Computed values

crystal	symmetry	functional	remark	result
CeNi2Zn	R-3m	r2SCAN	-	maximum on-site magnetic moment 0.88 μ_B; magnetic polarization J 0.00 T; absolute spin polarisation at the Fermi level 0.0 %
Tl3V2Br9	P-3m1	r²SCAN+U+rVV10	-	maximum on-site magnetic moment 1.80 μ_B; magnetic polarization J 0.00 T; ferromagnetic stabilization energy relative to the lowest competing magnetic order -1 meV per magnetic atom
Hf3Ti2Rh3	P63/mcm	r2SCAN	the magnetic order is undecided	maximum on-site magnetic moment 0.40 μ_B; magnetic polarization J 0.10 T; absolute spin polarisation at the Fermi level 2 %; ferromagnetic stabilization energy relative to the lowest competing magnetic order 1 meV per magnetic atom
MnFe2Co	P4/mmm	r2SCAN	-	maximum on-site magnetic moment 3.34 μ_B; magnetic polarization J 0.00 T; absolute spin polarisation at the Fermi level 0.0 %; ferromagnetic stabilization energy relative to the lowest competing magnetic order -14 meV per magnetic atom
Ti2NiBe3	R-3m	r2SCAN	-	maximum on-site magnetic moment 0.74 μ_B; magnetic polarization J 0.35 T; absolute spin polarisation at the Fermi level 28 %; ferromagnetic stabilization energy relative to the lowest competing magnetic order 32 meV per magnetic atom
MgFe2O3	P-3m1	HSE06	-	maximum on-site magnetic moment 3.48 μ_B; magnetic polarization J 0.00 T; ferromagnetic stabilization energy relative to the lowest competing magnetic order -12 meV per magnetic atom
europium thiosilicate	P21/m	r2SCAN	the magnetic order is undecided	maximum on-site magnetic moment 6.86 μ_B; magnetic polarization J 0.96 T; ferromagnetic stabilization energy relative to the lowest competing magnetic order 0.0 meV per magnetic atom
OsIF5	C2/m	r2SCAN	-	maximum on-site magnetic moment 1.30 μ_B; magnetic polarization J 0.00 T; ferromagnetic stabilization energy relative to the lowest competing magnetic order -10 meV per magnetic atom